Computed values

Formula  System  Method  Remark  Piezoelectrically stiffened longitudinal sound velocity along the c axis [km s⁻¹]
Zn and Ge co-doped wurtzite AlN (4.17% and 4.17% of cation sites, respectively)  zero pressure, one Al44Zn2Ge2N48 SQS  HSE  -  10.73
wurtzite ZnO with Li on 8.33% of the cation sites and Ga on 8.33% of the cation sites  stress-free, one quasi-random Zn40Li4Ga4O48 cell  r²SCAN  not checked against measurements  6.18
wurtzite GaN with Fe on 8.33% of the cation sites  stress-free, one quasi-random Ga44Fe4N48 cell  HSE  not checked against measurements  8.08
wurtzite GaN with In on 8.33% of the cation sites  (0001) film at -2% biaxial strain, one quasi-random Ga44In4N48 cell  DFT-LDA  not checked against measurements  8.14
wurtzite AlN with Mg on 16.7% of the cation sites and Ta on 8.33% of the cation sites  (0001) film at 0% biaxial strain, one quasi-random Al36Mg8Ta4N48 cell  DFT-LDA  not checked against measurements  8.71
Mg and Zr co-doped wurtzite AlN (16.7% and 16.7% of cation sites, respectively)  (0001) film, in-plane biaxial strain +3%, a single quasi-random Al32Mg8Zr8N48 configuration  r²SCAN  not checked against measurements  8.22
Zn and Zr co-doped wurtzite AlN (4.17% and 4.17% of cation sites, respectively)  zero pressure, one Al44Zn2Zr2N48 SQS  r2SCAN+rVV10  -  10.38
wurtzite GaN with Zn on 8.33% of the cation sites and Hf on 8.33% of the cation sites  (0001) film at -2% biaxial strain, one quasi-random Ga40Zn4Hf4N48 cell  GGA-PBEsol  not checked against measurements  7.36